Compound; Symmetry; System; Theory; Remark; Result
Ru atom dissolved interstitially in amorphous Si4O5N2; -; total charge -1, E_F halfway between the band edges, sample mean over cells with the metal at each cell's lowest-energy site; r²SCAN; "not checked against measurements; a learned potential made the glass"; "solution energy relative to bulk Ru 3.40 eV; solution energy relative to an isolated Ru atom -2.87 eV"
NiSi; Pnma; Cl trapped at a vacancy of Ni, Cl next to 5 Ni and 1 Si, one Si atom moved from its own site to a site of Ni, including the vacancy's formation, Cl taken from Cl2 gas, removed Ni referred to the pure element; r²SCAN; not checked against measurements; "dissolution energy neglecting zero-point vibrations 4.67 eV; solution energy E_sol including zero-point energy 4.70 eV"
methyl-terminated OSG (SiCOH) with Me/Si ≈ 0.33 (Si30C10O55H30 cell); -; one N2 molecule, deepest energy well in a single cell, centered 2.81 Å from the closest atom of the undisturbed matrix, with a closest contact of 2.88 Å between N and H; PBE0-D3(BJ) on r2SCAN+rVV10 geometries; "not checked against measurements; the glass is a bond-switching model"; incorporation energy E_inc (free-gas reference, negative means bound) -0.23 eV
Si atom dissolved interstitially in amorphous Ti42Si8N50; -; geometry-optimized from the largest cavities, site average; r²SCAN; "not checked against measurements; a learned potential made the glass; the glass settled further at some sites"; solution energy relative to bulk Si 0.44 eV
Si22C22O33H66 model of organosilicate glass (SiCOH) with a methyl-to-silicon ratio of 1; -; one CO2 molecule, deepest energy well in a single cell, centered 1.25 Å from the closest atom of the undisturbed matrix, with a closest contact of 2.53 Å between O and H; r2SCAN+rVV10; "not checked against measurements; the glass is a bond-switching model"; "incorporation energy E_inc (free-gas reference, negative means bound) -0.40 eV; zero-point energy correction to the solution energy 0.02 eV"
H-free amorphous silicon oxycarbide with 9 at.% C (Si42C10O64 model); -; one Cl2 molecule, deepest energy well in a single cell, centered 3.19 Å from the closest atom of the undisturbed matrix, with a closest contact of 3.22 Å between Cl and O; PBE0-D3(BJ) on r2SCAN+rVV10 geometries; "not checked against measurements; the glass is a bond-switching model; for the intact gas, which may also react with the glass"; incorporation energy E_inc (free-gas reference, negative means bound) -0.58 eV
PtAl2; Fm-3m; Cl trapped at a vacancy of Al, Cl next to 4 Pt and 6 Al, including the vacancy's formation, Cl taken from HCl with release of H2, removed Al referred to the pure element; r²SCAN; not checked against measurements; "dissolution energy neglecting zero-point vibrations 3.16 eV; solution energy E_sol including zero-point energy 3.13 eV"
an extra Mg atom in amorphous SiBCN with 8% H; -; charge +2, Fermi level at mid-gap, mean over cells' lowest sites; DD-PBE0 on r2SCAN geometries; "not checked against measurements; the glass is a bond-switching model; the guest binds to a flaw of the glass in some cells; the glass settled further in some cells"; solution energy relative to an isolated Mg atom -2.64 eV
Rh; Fm-3m, No. 225; interstitial He (He_i), most favorable site, He coordination: 6 Rh, reference state: He(g); r²SCAN; not checked against measurements; "dissolution energy neglecting zero-point vibrations 5.10 eV; solution energy E_sol including zero-point energy 5.19 eV"
Ta2N; P-31m; Al on N's site, the lowest of the inequivalent sites, rich limits set by the pure elements or spontaneous vacancies, ignoring other compounds; optB86b-vdW on r2SCAN geometries; not checked against measurements; "Al impurity formation energy in the Ta-rich limit, referenced to bulk Al 4.20 eV; Al impurity formation energy in the N-rich limit, referenced to bulk Al 7.29 eV"
Si36F8O68 model of FSG (SiOF) containing 7 atom % F; -; one H2 molecule, deepest energy well in a single cell, centered 3.13 Å from the closest atom of the undisturbed matrix, with a closest contact of 2.92 Å between H and O; PBE0-D3(BJ) on r2SCAN+rVV10 geometries; "not checked against measurements; the glass is a bond-switching model"; incorporation energy E_inc (free-gas reference, negative means bound) -0.14 eV
TiN; Fm-3m; He trapped at a vacancy of Ti, He next to 6 N, including the vacancy's formation, He taken from He gas, removed Ti referred to the pure element; r2SCAN+rVV10 on rescaled r2SCAN geometries; not checked against measurements; "dissolution energy neglecting zero-point vibrations 4.27 eV; heat of solution with the ZPE correction calculated in r2SCAN 4.38 eV"
Pd2Si; P-62m, No. 189; O at a vacancy trap on the Si sublattice, the lowest of the inequivalent Si sites, O next to 1 Si, host Si displaced off the lattice sites, including the vacancy's formation, O taken from H2O with release of H2, removed Si referred to the pure element; RPBE on rescaled r2SCAN geometries; not checked against measurements; "dissolution energy neglecting zero-point vibrations 3.77 eV; heat of solution with the ZPE correction calculated in r2SCAN 3.54 eV"
amorphous SiO2 (densified) containing one interstitial Zn atom; -; total charge +2, E_F halfway between the band edges, sample mean over cells with the metal at each cell's lowest-energy site; r²SCAN; "not checked against measurements; the glass is a bond-switching model"; "solution energy relative to bulk Zn 2.46 eV; solution energy relative to an isolated Zn atom 0.99 eV"
Co atom dissolved interstitially in amorphous InGaZnO4; -; total charge +3, E_F halfway between the band edges, sample mean over cells with the metal at each cell's lowest-energy site; r²SCAN; "not checked against measurements; a learned potential made the glass"; "solution energy relative to bulk Co -1.53 eV; solution energy relative to an isolated Co atom -6.16 eV"
Ti2N; P4_2/mnm, No. 136; Li substitutional on Ti (LiTi), chemical-potential range limited by precipitation of the pure elements or by vacancies forming spontaneously, without other compounds as competing phases; r²SCAN; not checked against measurements; "Li impurity formation energy in the Ti-rich limit, referenced to bulk Li 2.03 eV; Li impurity formation energy in the N-rich limit, referenced to bulk Li -0.17 eV"
RhAl; Pm-3m, No. 221; O at a vacancy trap on the Rh sublattice, 4 Al and 1 Rh around O, counting Rh vacancy formation relative to pure Rh, O supplied by H2O with loss of H2; r2SCAN+rVV10 on rescaled r2SCAN geometries; not checked against measurements; "dissolution energy neglecting zero-point vibrations 2.31 eV; heat of solution with the ZPE correction calculated in r2SCAN 2.07 eV"
organosilicate glass (SiCOH) with two methyl groups to three Si (modelled as Si27C18O45H54); -; one triplet O2 molecule, at one cell's lowest site, centred 3.13 Å from the nearest atom of the undisturbed glass, closest contact O to H 2.70 Å; r2SCAN+rVV10; "not checked against measurements; the glass is a bond-switching model; the search can miss sites where the gas takes an electron or reacts"; "incorporation energy E_inc (free-gas reference, negative means bound) -0.29 eV; zero-point energy correction to the solution energy 0.02 eV"
Al atom dissolved interstitially in amorphous Ni60Nb40; -; geometry-optimized from the largest cavities, site average; r²SCAN; "not checked against measurements; a learned potential made the glass"; "solution energy relative to bulk Al -0.39 eV; solution energy at the saddle point of the lowest-barrier hop, relative to bulk Al 1.21 eV"
amorphous hydrogenated silicon with 10 at.% hydrogen content (simulated as H12Si108); -; one H2O molecule, at the minimum-energy site of one simulation cell, centre 2.69 Å from the closest atom of the guest-free glass, closest contact H···H = 1.89 Å; PBE0-D3(BJ) on r2SCAN+rVV10 geometries; "not checked against measurements; a learned potential made the glass; for the intact gas, which may also react with the glass"; incorporation energy E_inc (free-gas reference, negative means bound) -0.44 eV
Ni2Si; Pnma, No. 62; H at a vacancy trap on the Si sublattice, H adjacent to 5 Ni, relative to the defect-free crystal and gas-phase H2, pure Si as reservoir for the removed Si; PBEsol on rescaled r2SCAN geometries; not checked against measurements; "dissolution energy neglecting zero-point vibrations 2.02 eV; heat of solution with the ZPE correction calculated in r2SCAN 2.03 eV"
TiAl; P4/mmm, No. 123; O at a vacancy trap on the Ti sublattice, O neighboring 2 Al and 3 Ti, vacancy creation included, reference states: O2(g) for added O, elemental titanium for removed Ti; RPBE on rescaled r2SCAN geometries; "not checked against measurements; run without spin, though r2SCAN would give the crystal moments"; "dissolution energy neglecting zero-point vibrations -1.68 eV; heat of solution with the ZPE correction calculated in r2SCAN -1.65 eV"
an extra In atom in amorphous Ti42C17N41; -; relaxed from the largest voids, mean over sites; RPBE on r2SCAN geometries; "not checked against measurements; a learned potential made the glass"; solution energy relative to bulk In 1.67 eV
TiAlN2; I4_1/amd, No. 141; Cu substitutional on Ti (CuTi), alloy with ordered site occupancies; r²SCAN; not checked against measurements; Cu impurity formation energy, referenced to bulk Cu and bulk Ti 4.23 eV